Computed values

## ScSbSeTe2 (R3m), P_Se defect, 25% P-doped
MS2 results
calculated gap between filled and empty levels: 0.000 eV

## CdAg3(0001) (P6_3/mmc), 4.7 Å thick film
GGA-PBE results
density of states within about 0.2 eV of the Fermi level: 0.361 states/eV per atom

## corundum-type gallium sesquioxide(0001), 6.7 Å thick film
LDA results
calculated smallest direct gap: 3.166 eV
experiment: bulk Ga2O3 (α (corundum), R-3c): smallest direct gap 5.3 eV

## rutile tin(IV) oxide (P4_2/mnm), neutral O_i defect, O-rich case, periodic cell with 24 atoms
GGA-PBE results
formation energy: 2.40 eV